First-principles data

A neutral Y antisite on the Al site (next to 10 Al) in YRuAl$_{11}$ in P$\bar{1}$, triclinic (26-atom cell) was studied in mBEEF, where its N(E) within ~0.4 eV of E$_F$ equals 0.403 states/eV per atom.

Within DFT-HSE06, a neutral Ti monovacancy (next to 8 Mo and 6 Ti) in TiMo in Pmmn, orthorhombic (32-atom cell, Ti-rich) (remark: doubtful: it includes the strain energy of another functional's geometry) is found to have a defect formation energy of 4.41 eV.

The (11$\bar{2}$0) surface of Co$_3$Cu$_2$Al$_2$ in R3m, rhombohedral (5.2 Å film) was studied in N12, where its work function Φ equals 4.04 eV.

The (100) surface of KTlCu$_2$Cl$_4$ in I222, orthorhombic (11.0 Å film) was studied in N12, where its electron affinity equals 3.17 eV.

RbLiWO$_4$ in I$\bar{4}$, tetragonal was studied in DFT-r2SCAN, where its computed largest energy gap near the Fermi level equals 5.533 eV and its computed electronic gap between occupied and empty levels equals 5.533 eV.

Within DFT-HSE06, the (11-20) surface of HfTiNi2Si2 in R3m (4.0 Å film) is found to have a VBM depth below vacuum of 4.07 eV.

The (010) surface of La$_6$C$_2$N in C2/m, monoclinic (7.3 Å film) was studied in vdW-DF-C09, where its N(E) within ~0.2 eV of E$_F$ equals 0.741 states/eV per atom.

Within DFT-PBEsol, a (001) slab of VFe$_2$Pt$_2$ (about 8 Å thick ({110} on the underlying tetragonal axes), with Pd for the outermost Pt) (remark: doubtful) is found to have a magnetic moment of 0.80 μB/atom.